{"compound": "Ge3SSeTe", "space_group": "Imm2", "method": "HSE06", "formation energy [eV atom⁻¹]": -0.1}
{"compound": "MoPdNi2Ge2", "space_group": "No. 99", "method": "PBEsol", "formation energy [eV atom⁻¹]": -0.3}
{"compound": "Hf4Co2NiPt", "space_group": "No. 2", "system": "2 + 2 superlattice", "method": "PBEsol", "formation energy [eV atom⁻¹]": -0.6}
{"compound": "BaZnSbF", "space_group": "No. 129", "method": "PBEsol", "formation energy [eV atom⁻¹]": -1.8}
{"compound": "Ti2Mo2GeSi", "space_group": "No. 99", "method": "HSE06", "remark": "doubtful: it includes the strain energy of another functional's geometry", "formation energy [eV atom⁻¹]": -0.3}
{"compound": "Cr3Si-type Nb3Sb", "method": "LAK", "remark": "doubtful: it includes the strain energy of another functional's geometry", "formation energy [eV atom⁻¹]": -0.3}
{"compound": "Zr4MnFeZn2", "space_group": "No. 51", "system": "2 + 2 superlattice", "method": "SevenNet-l3i5 (machine-learned potential)", "formation energy [eV atom⁻¹]": -0.3}
{"compound": "Rh4Ni", "space_group": "No. 139", "method": "r2SCAN", "formation energy [eV atom⁻¹]": 0.0}
{"compound": "Sr3MgSe2S2", "space_group": "No. 99", "system": "2 + 2 superlattice", "method": "PBEsol", "formation energy [eV atom⁻¹]": -1.8}
{"compound": "NbVCr4", "space_group": "F-43m", "system": "1 + 1 superlattice", "method": "LDA", "formation energy [eV atom⁻¹]": 0.0}
{"compound": "ZrPt2Ga", "space_group": "No. 194", "method": "RPA@r2SCAN", "remark": "doubtful: it includes the strain energy of another functional's geometry", "formation energy [eV atom⁻¹]": -1.0}
{"compound": "LaI3", "space_group": "P63/m", "method": "PBEsol", "formation energy [eV atom⁻¹]": -1.8, "observed": "LaI3 (orthorhombic, Cmcm): formation enthalpy = -700 kJ/mol"}
{"compound": "Ti3Te", "space_group": "No. 63", "method": "r2SCAN", "formation energy [eV atom⁻¹]": -0.4}
{"compound": "CdHgMg4S2Te3Se", "space_group": "Cm", "system": "1 + 1 superlattice", "method": "r2SCAN", "formation energy [eV atom⁻¹]": -1.0}
{"compound": "OsCoSn4", "space_group": "I422", "method": "PBEsol", "formation energy [eV atom⁻¹]": -0.1}
{"compound": "Mo6AlPt", "space_group": "No. 115", "system": "2 + 2 superlattice", "method": "LAK", "remark": "doubtful: it includes the strain energy of another functional's geometry", "formation energy [eV atom⁻¹]": -0.1}
{"compound": "LaLuK2F8", "space_group": "No. 123", "system": "2 + 2 superlattice", "method": "PBEsol", "formation energy [eV atom⁻¹]": -3.7}
{"compound": "IrPtAl2", "space_group": "No. 166", "system": "2 + 2 superlattice", "method": "r2SCAN", "formation energy [eV atom⁻¹]": -1.0}
{"compound": "TaRuSi", "space_group": "No. 187", "method": "r2SCAN", "formation energy [eV atom⁻¹]": -0.5}
{"compound": "Ti2FeRh", "space_group": "No. 225", "method": "MACE-MPA-0 (machine-learned potential)", "formation energy [eV atom⁻¹]": -0.6}
{"compound": "PbCdSTe", "space_group": "No. 160", "method": "AM05", "remark": "doubtful: it includes the strain energy of another functional's geometry", "formation energy [eV atom⁻¹]": -0.4}
{"compound": "Pd2NiPtSi2", "space_group": "No. 115", "system": "1 + 1 superlattice", "method": "MACE-MPA-0 (machine-learned potential)", "formation energy [eV atom⁻¹]": -0.7}
{"compound": "SrCuAlN", "space_group": "P4/nmm", "method": "PET-MAD-S 1.6 (machine-learned potential)", "formation energy [eV atom⁻¹]": -0.6}
{"compound": "Pt2NiGa", "space_group": "No. 139", "method": "r2SCAN", "remark": "doubtful: it includes the strain energy of another functional's geometry", "formation energy [eV atom⁻¹]": -0.4}
{"compound": "Mg2Cd2CoCu3", "space_group": "No. 123", "system": "2 + 2 superlattice", "method": "LDA", "remark": "doubtful", "formation energy [eV atom⁻¹]": 0.1}
{"compound": "SrY2Se4", "space_group": "No. 10", "method": "vdW-DF3-opt2", "remark": "doubtful: it includes the strain energy of another functional's geometry", "formation energy [eV atom⁻¹]": -2.0}
{"compound": "ordered Zn0.5Cd0.5As2", "space_group": "No. 22", "system": "1 + 1 superlattice", "method": "optB88-vdW", "formation energy [eV atom⁻¹]": -0.1}
{"compound": "NbIrSi", "space_group": "F-43m", "method": "PET-OMat-S (machine-learned potential)", "formation energy [eV atom⁻¹]": -0.7}
{"compound": "NdGa2Sb", "space_group": "No. 123", "method": "r2SCAN", "formation energy [eV atom⁻¹]": -0.6}
{"compound": "FePd2Ag", "space_group": "P4/mmm", "method": "WC", "remark": "doubtful: it includes the strain energy of another functional's geometry", "formation energy [eV atom⁻¹]": -0.1}
{"compound": "CdHgZn4Se2Te4", "space_group": "No. 21", "system": "2 + 2 superlattice", "method": "PBEsol", "formation energy [eV atom⁻¹]": -0.3}
{"compound": "ordered Sn0.5Si0.5O2", "space_group": "No. 65", "method": "RPA@r2SCAN", "formation energy [eV atom⁻¹]": -2.3}